First-principles data

| Crystal | Space group | Theory | Theoretical band gap [eV] | expt. |
|---|---|---|---|---|
| CV₂ | P3̄m1, #164 | PBEsol | 0.00 | VC0.5 (alloy, orthorhombic, Pbcn): band gap 0 eV (a metal, no gap) |